HISS gives the S-on-C substitutional center near the interface of SiO$_{2}$ with the polar basal planes of 4H-SiC (1.2 Å deep in 4H-SiC from interface 1, SiO$_{2}$ on the (0001) Si face, 4-fold Si-coordinated site) (remark: one site in one model; shallow levels aren't counted) an equilibrium charge state for E$_{F}$ = E$_{VBM}$ of 4H-SiC of 2 e and a defect charge state with the Fermi level at the conduction band edge of 4H-SiC of 0.00 e.